Calculations on HfTiCu in P4/mmm, tetragonal with HISS yield a calculated band gap of 0.00 eV.
Calculations on pyrite-type SiN2(110) surface (thickness t = 4.7 Å) with BEEF-vdW yield a calculated band gap of 0.22 eV.